Computed values

| crystal | space group | system | theory | result |
|---|---|---|---|---|
| orthorhombic Au<sub>2</sub>Hg | Immm | - | G0W0@r2SCAN | lifetime of electrons at 2 eV by G0W0 14.9 fs; inelastic mean free path of electrons at 2 eV by G0W0 18.7 nm; inelastic mean free path of electrons at 5 eV by G0W0 4.9 nm; lifetime of holes at 2 eV by G0W0 17.9 fs; inelastic mean free path of holes at 2 eV by G0W0 17.7 nm |
| In4Sn2Bi | I4/mmm | start: r²SCAN | G0W0@r2SCAN | lifetime of electrons at 2 eV by G0W0 12.1 fs; inelastic mean free path of electrons at 2 eV by G0W0 12.7 nm; lifetime of holes at 2 eV by G0W0 9.2 fs; inelastic mean free path of holes at 2 eV by G0W0 9.3 nm; inelastic mean free path of electrons at 5 eV by G0W0 2.3 nm |
| PtGe2 | Pnnm | - | G0W0@r2SCAN | lifetime of electrons at 2 eV by G0W0 10.5 fs; inelastic mean free path of electrons at 2 eV by G0W0 8.5 nm; inelastic mean free path of electrons at 5 eV by G0W0 2.6 nm; lifetime of holes at 2 eV by G0W0 6.0 fs; inelastic mean free path of holes at 2 eV by G0W0 2.9 nm |
| cubic Al<sub>12</sub>Be<sub>12</sub>Li<sub>5</sub> | I-43m | start: r²SCAN | G0W0@r2SCAN | lifetime of electrons at 2 eV by G0W0 15.5 fs; inelastic mean free path of electrons at 2 eV by G0W0 7.1 nm; lifetime of holes at 2 eV by G0W0 9.5 fs; inelastic mean free path of holes at 2 eV by G0W0 4.9 nm; inelastic mean free path of electrons at 5 eV by G0W0 1.4 nm |
| cubic MgN<sub>4</sub>Sc<sub>3</sub> | Pm-3m | - | G0W0@r2SCAN | lifetime of electrons at 2 eV by G0W0 11.1 fs; inelastic mean free path of electrons at 2 eV by G0W0 6.3 nm; inelastic mean free path of electrons at 5 eV by G0W0 1.2 nm; lifetime of holes at 2 eV by G0W0 1.1 fs; inelastic mean free path of holes at 2 eV by G0W0 0.3 nm |
| hexagonal Mg<sub>2</sub>NSn | P6<sub>3</sub>/mmc | - | G0W0@r2SCAN | lifetime of electrons at 2 eV by G0W0 7.1 fs; inelastic mean free path of electrons at 2 eV by G0W0 11.4 nm; inelastic mean free path of electrons at 5 eV by G0W0 2.2 nm; lifetime of holes at 2 eV by G0W0 4.9 fs; inelastic mean free path of holes at 2 eV by G0W0 2.7 nm |
| orthorhombic Au<sub>2</sub>SbSn | Pmmn | - | G0W0@r2SCAN | lifetime of electrons at 2 eV by G0W0 10.3 fs; inelastic mean free path of electrons at 2 eV by G0W0 9.6 nm; inelastic mean free path of electrons at 5 eV by G0W0 1.7 nm; lifetime of holes at 2 eV by G0W0 10.2 fs; inelastic mean free path of holes at 2 eV by G0W0 6.4 nm |
| orthorhombic B<sub>3</sub>Hf<sub>2</sub> | Cmcm | start: r²SCAN | G0W0@r2SCAN | lifetime of electrons at 2 eV by G0W0 14.6 fs; inelastic mean free path of electrons at 2 eV by G0W0 10.2 nm; lifetime of holes at 2 eV by G0W0 8.9 fs; inelastic mean free path of holes at 2 eV by G0W0 2.9 nm; inelastic mean free path of electrons at 5 eV by G0W0 2.2 nm |
| Cd3In | Cmcm | - | G0W0@r2SCAN | lifetime of electrons at 2 eV by G0W0 12.0 fs; inelastic mean free path of electrons at 2 eV by G0W0 17.2 nm; inelastic mean free path of electrons at 5 eV by G0W0 4.2 nm; lifetime of holes at 2 eV by G0W0 12.6 fs; inelastic mean free path of holes at 2 eV by G0W0 14.5 nm |
| rhombohedral Bi<sub>3</sub>PbSb<sub>6</sub> | R3m | start: r²SCAN | G0W0@r2SCAN | lifetime of electrons at 2 eV by G0W0 17.8 fs; inelastic mean free path of electrons at 2 eV by G0W0 14.9 nm; lifetime of holes at 2 eV by G0W0 7.9 fs; inelastic mean free path of holes at 2 eV by G0W0 5.5 nm; inelastic mean free path of electrons at 5 eV by G0W0 1.8 nm |
| CHf<sub>2</sub>S MAX phase | - | start: r²SCAN | G0W0@r2SCAN | lifetime of electrons at 2 eV by G0W0 13.2 fs; inelastic mean free path of electrons at 2 eV by G0W0 7.2 nm; lifetime of holes at 2 eV by G0W0 7.4 fs; inelastic mean free path of holes at 2 eV by G0W0 4.4 nm; inelastic mean free path of electrons at 5 eV by G0W0 1.0 nm |
| orthorhombic AgBi<sub>3</sub> | Imm2 | - | G0W0@r2SCAN | lifetime of electrons at 2 eV by G0W0 8.8 fs; inelastic mean free path of electrons at 2 eV by G0W0 7.1 nm; inelastic mean free path of electrons at 5 eV by G0W0 2.0 nm; lifetime of holes at 2 eV by G0W0 7.6 fs; inelastic mean free path of holes at 2 eV by G0W0 5.4 nm |